Simulation summary

Compound, Symmetry, Functional, Bulk modulus K [GPa]
intermetallic ZrZn3, P63/mmc, r²SCAN, 112
LaSi3N5, P212121, r²SCAN, 178
intermetallic La2Mg4PtAu, Amm2, r²SCAN, 60
Zr2O(AsO4)2, C2/m, r²SCAN, 76
calcium lanthanum nickel carbide CaLaNi8C2, P6/mmm, r²SCAN, 157
Y4SnPS2, P2/m, r²SCAN, 78
nickel zirconium nitride NiZr2N2, I4/mmm, r²SCAN, 240
intermetallic Y2IrGa, P21/m, r²SCAN, 87